First-principles data

DFT (PBEsol) predicts that Mg3ZnS3Se [Amm2] (remark: doubtful: it includes the strain energy of another functional's geometry) has a ΔH$_f$ of -1.23 eV/atom.

SevenNet-l3i5 (machine-learned potential) gives AlAs$_2$Ga [Pmn2$_1$] a ΔH$_f$ of -0.43 eV/atom.

r2SCAN meta-GGA predicts that CoNi3Ag4Cu8 [P3m1] has a ΔH$_f$ of 0.19 eV/atom.

r2SCAN+D3(BJ)-ATM gives In$_4$S$_2$SeTe [P3m1] a ΔH$_f$ of -0.62 eV/atom.

DFT (PBEsol) predicts that FeHf$_3$Sc$_3$Te$_2$ [Amm2] (remark: doubtful: it includes the strain energy of another functional's geometry) has a ΔH$_f$ of -0.58 eV/atom.

PBE+D3(BJ) gives Hf$_5$Se$_6$Te$_4$ [P3m1] a ΔH$_f$ of -1.12 eV/atom.

r2SCAN meta-GGA predicts that Ge$_2$HfO$_8$Zr [Cm] (remark: doubtful: it includes the strain energy of another functional's geometry) has a ΔH$_f$ of -2.68 eV/atom.

DFT (PBE) predicts that As$_2$Co$_3$Mn$_3$P [P$\bar{6}$] has a ΔH$_f$ of -0.38 eV/atom.

DFT (PBEsol) predicts that Ag2TaNbO6 [R3] has a ΔH$_f$ of -1.95 eV/atom.

DFT (PBEsol) predicts that AgCo$_6$In$_4$Pd [Pmm2] (remark: doubtful: it includes the strain energy of another functional's geometry) has a ΔH$_f$ of 0.23 eV/atom.

SCAN predicts that NbO$_{10}$Ta$_3$ [Amm2] (remark: doubtful: it includes the strain energy of another functional's geometry) has a ΔH$_f$ of -2.97 eV/atom.

PBE+D3(BJ) predicts that GePTe$_2$Ti [R3m] has a ΔH$_f$ of -0.36 eV/atom.

DFT (PBEsol) gives Cl$_3$Cs$_2$F$_3$Tl$_2$ [R3m] a ΔH$_f$ of -1.91 eV/atom.

PET-OMat-S (machine-learned potential) gives GeRu$_2$Si [P2$_1$] a ΔH$_f$ of -0.42 eV/atom.

DFT-LDA predicts that a sheet of GeSb2Se2Te2 [R3m] (1 layer) has a ΔH$_f$ of -0.11 eV/atom.

r2SCAN meta-GGA gives Mg2SiGeO6 [Cm] (remark: doubtful: it includes the strain energy of another functional's geometry) a ΔH$_f$ of -2.72 eV/atom.

DFT (PBEsol) predicts that MoSi4C5 [P3m1] has a ΔH$_f$ of -0.03 eV/atom.

PET-OMat-S+D3(BJ) (machine-learned potential) predicts that Ga$_3$In$_3$PSb$_5$ [P31m] has a ΔH$_f$ of -0.08 eV/atom.

vdW-DF gives Ge$_2$SSe [Pmc2$_1$] (remark: doubtful: it includes the strain energy of another functional's geometry) a ΔH$_f$ of -0.30 eV/atom.

DFT (PBEsol) predicts that PtSiZr [Pnma] (remark: doubtful: it includes the strain energy of another functional's geometry) has a ΔH$_f$ of -1.23 eV/atom.

PET-MAD-S 1.6+D3(BJ) (machine-learned potential) predicts that a sheet of Ga6TeSe3S2 [Cm] (1 layer) has a ΔH$_f$ of -0.62 eV/atom.

PBE+D4 predicts that In$_2$SeTe [R3m] (remark: doubtful: it includes the strain energy of another functional's geometry) has a ΔH$_f$ of -0.36 eV/atom.

MACE-MPA-0+D3(BJ) (machine-learned potential) predicts that a sheet of LaYGeI2 [R3m] (1 layer) has a ΔH$_f$ of -1.41 eV/atom.

PET-OMat-S (machine-learned potential) gives a two-dimensional structure of S$_2$Se$_4$Sn$_3$ [C2/m] (1 layer) (remark: doubtful: it includes the strain energy of another functional's geometry) a ΔH$_f$ of -0.35 eV/atom.

DFT-LDA gives Br$_4$CsI$_2$NaPd [I$\bar{4}$m2] a ΔH$_f$ of -1.15 eV/atom.

PET-OMAD-S (machine-learned potential) predicts that GePd$_{12}$Si$_3$Zr$_2$ [P$\bar{6}$] has a ΔH$_f$ of -0.70 eV/atom.

PET-OMat-S (machine-learned potential) predicts that Br$_2$CsISn perovskite [P4/mmm] has a ΔH$_f$ of -1.27 eV/atom.

DFT (PBE) gives HfZr2Ni3Al3 [Amm2] a ΔH$_f$ of -0.65 eV/atom.

PET-OMat-S (machine-learned potential) gives Ge$_3$Si [P3m1] a ΔH$_f$ of 0.02 eV/atom.

DFT (PBE) gives Ba$_4$O$_8$PbSn [Cmmm] a ΔH$_f$ of -2.19 eV/atom.

optB86b-vdW gives a two-dimensional structure of BiSbSe$_2$Te [R3m] (1 layer) (remark: doubtful: it includes the strain energy of another functional's geometry) a ΔH$_f$ of -0.17 eV/atom.

DFT (PBE) predicts that Ge$_2$PtTi [Pmc2$_1$] has a ΔH$_f$ of -0.45 eV/atom.